DFT results

Within r²SCAN, BCN in Amm2 is found to have a net magnetization of 0.0 μB per atom. Within r²SCAN, CuMgS4 in P21/c is found to have a net magnetization of 0.0 μB per atom. tetragonal Li₂SrSiS₄ in I4̄2m, tetragonal was studied in r²SCAN, where its net magnetization equals 0.0 μB per atom. monoclinic HZO in P2₁/c, monoclinic was studied in r²SCAN, where its net magnetization equals 0.0 μB per atom. Within r²SCAN+D4, TiS2 in R-3m is found to have a net magnetization of 0.0 μB per atom. Within HSE06, monoclinic Sr₂BN₂(N₃) in C2/m, monoclinic is found to have a net magnetization of 0.0 μB per atom. Within r²SCAN, CaMn5As4 in P-3m1 is found to have a net magnetization of 0.0 μB per atom. trigonal B₃AsSe₆ in P31m, trigonal was studied in r²SCAN, where its net magnetization equals 0.0 μB per atom. Within r²SCAN, trigonal Ti₂Mo₂SnC₃ in P3m1, trigonal is found to have a net magnetization of 0.0 μB per atom. Aurivillius-phase barium bismuth niobate was studied in r²SCAN, where its net magnetization equals 0.0 μB per atom. Ba3AlSb3 in Cmce was studied in r²SCAN, where its net magnetization equals 0.0 μB per atom. HoPd2Bi in Fm-3m was studied in r²SCAN (remark: 4f moments left out), where its net magnetization equals 0.0 μB per atom. hexagonal FeCoAs in P6̄2m, hexagonal was studied in r²SCAN, where its net magnetization equals 0.0 μB per atom. cubic Ca₃PbF₈ in Pm3̄m, cubic was studied in HSE06, where its net magnetization equals 0.0 μB per atom. orthorhombic Ba₂PdTl in Amm2, orthorhombic was studied in r²SCAN, where its net magnetization equals 0.0 μB per atom. Within r²SCAN, orthorhombic NaLiCrO₄ in Imma, orthorhombic is found to have a net magnetization of 0.0 μB per atom. Within HSE06, tetragonal Mg₂ZnO₃ in I4/mmm, tetragonal is found to have a net magnetization of 0.0 μB per atom. rhombohedral Ba₂Pt in R3̄m, rhombohedral was studied in r²SCAN+rVV10, where its net magnetization equals 0.0 μB per atom. Within r²SCAN+rVV10, tetragonal CsNa₂NbSe₄ in I4̄2m, tetragonal is found to have a net magnetization of 0.0 μB per atom. wulfenite (lead molybdate) in I4₁/a, tetragonal was studied in r²SCAN+rVV10, where its net magnetization equals 0.0 μB per atom. Within r²SCAN+rVV10, cubic Li₂HgZn in F4̄3m, cubic is found to have a net magnetization of 0.0 μB per atom. tetragonal HgNbO₃ in I4₁22, tetragonal was studied in r²SCAN, where its net magnetization equals 0.0 μB per atom. Within r²SCAN+rVV10, Tl2HgGeSe4 in I-42m is found to have a net magnetization of 0.0 μB per atom. SrCaPd2H2 in P4mm was studied in r²SCAN, where its net magnetization equals 0.0 μB per atom.